Simulation summary

BaSrPt₂Pb₆ (Amm2) by WC -> DOS within ~0.2 eV of EF 0.431 states/eV per atom
AlB₂N₃ (Cm), at p = 3 GPa by DFT-LDA (remark: doubtful) -> direction-averaged hole mass mh (harmonic mean) 1.064 mₑ
Co2PdFe2 (C2/m) by PET-OMat-S (machine-learned potential) -> volume 12.3 Å³ per atom
TeS2 (P-3m1) by HSE06+D3(BJ) -> formation energy 0.04 eV atom⁻¹
CsRbLa₂O₄ (P6̄m2), -3% axial strain along [11̄00] at fixed cross-section by r2SCAN meta-GGA -> strong-absorption edge at α = 10 × 10⁴ cm⁻¹ 4.726 eV, optical reflectance for 589 nm light 11.26 %, refractive index at a wavelength of 589 nm 2.010, k (589 nm) 0.000, refractive index at a wavelength of 193 nm 2.315, k (193 nm) 0.835
niobium disulphide (NbS₂) (R3̄m) by HSE06+D3(BJ) -> C13 14.46 GPa, C33 79.07 GPa, C44 9.73 GPa, ν (Hill average) 0.279
La₄Bi₃Te (P2/c), +1% equibiaxial strain in (100) by HISS -> volume 36.2 Å³ per atom
Nb7Cu (I4/mmm), +1.8% shear strain between [001] and [100] by BEEF-vdW -> DOS within ~0.2 eV of EF 1.083 states/eV per atom